DFT results

We ran rMS-RPBEl on Au2 Cu1 Pb1 Se4 in I-42m and found that its calculated band gap is 0.00 eV.
When Al2 Se3 in Pna2<sub>1</sub> (under 3 GPa pressure) is calculated with evGW0@PBEsol, the calculated band gap is 1.69 eV. Measurements on Al2 Se3 (α) at ambient pressure find a band gap of 3.1 eV.
We ran r2SCAN on Co3Pt2Cu in C2/m (-0.75% biaxial strain in the (001) plane) and found that its calculated band gap is 0.00 eV.
We ran revM06 on Li3LaSb2 in P-3m1 and found that its calculated band gap is 1.50 eV.
When Rh2Pd7 in Fmmm is calculated with AM05, the calculated band gap is 0.00 eV.
When CaZn in Cmcm is calculated with optB88-vdW, the calculated band gap is 0.00 eV.
When K2BaIrO4 in I-4m2 (-1% biaxial strain in the (001) plane) is calculated with M06-SX, the calculated band gap is 2.91 eV.
We ran RS-DDH on C<sub>4</sub>H<sub>6</sub>Cl<sub>10</sub>Ge<sub>4</sub> in P-1 and found that its calculated band gap is 6.95 eV.